r²SCAN+rVV10 run on Ba3Cd2As2F4 (space group #139) finished: heat of formation = -2.69 eV/atom
r²SCAN+rVV10 run on Rh(001) on ZnWO4(010) (wolframite structure) finished: film–substrate separation = 2.00 Å
r²SCAN+rVV10 run on BN (0001) [P6_3/mmc]/PdP2O6 (210) [Pmna] interface finished: ideal work of separation (W_sep) = 0.219 J m⁻², smallest cross-interface atomic separation = 2.61 Å, interfacial dipole energy = -1.16 eV
r²SCAN+rVV10 run on MoSe2 (0001) [P6_3/mmc]/WS2 (0001) [P6_3/mmc] interface finished: ideal work of separation (W_sep) = 0.392 J m⁻², smallest cross-interface atomic separation = 3.61 Å, interfacial dipole energy = 0.00316 eV
HSE06 + SOC run on Ge/Si0.03125Ge0.96875 on Ge(001) finished: conduction band offset ΔEc (positive if lower in the first layer) = -0.00290 eV, valence band offset ΔEv (positive if lower in the second layer) = 0.0199 eV, computed Eg(first layer) = 0.716 eV, computed Eg(second layer) = 0.733 eV
r²SCAN+rVV10 run on Ni (111) [Fm-3m]/YGe (010) [Cmcm] interface, lattice match 2 finished: ideal work of separation (W_sep) = 3.41 J m⁻², smallest cross-interface atomic separation = 2.31 Å, contact potential difference = 0.605 eV
r²SCAN+rVV10 run on R-3c Ni3C(01-12) on P42/mnm MgSb2O6(101) (remark: this method failed a lab check: work of separation) finished: ideal work of separation (W_sep) = 2.01 J m⁻²
r²SCAN+rVV10 run on Ni (100) [Fm-3m]/SnF4 (001) [I4/mmm] interface (remark: this method failed a lab check: work of separation) finished: ideal work of separation (W_sep) = 0.723 J m⁻²
r²SCAN+rVV10 run on P63/mmc Zr(0001) on Fm-3m Li3Sb(111) (remark: this method failed a lab check: work of separation) finished: ideal work of separation (W_sep) = 1.50 J m⁻²
r²SCAN+rVV10 run on NaF (100) [Fm-3m]/RbLaSe2 (0001) [R-3m] interface, lattice match 2 finished: ideal work of separation (W_sep) = 0.153 J m⁻², smallest cross-interface atomic separation = 2.80 Å, interfacial dipole energy = 0.0730 eV
r²SCAN+rVV10 run on Cu (100) [Fm-3m]/CuAl2 (110) [I4/mcm] interface finished: ideal work of separation (W_sep) = 3.08 J m⁻², smallest cross-interface atomic separation = 2.38 Å, contact potential difference = 0.144 eV
r²SCAN+rVV10 run on Fm-3m Au(111) on I-4 ZnGa2S4(100) (remark: this method failed a lab check: work of separation) finished: ideal work of separation (W_sep) = 0.616 J m⁻²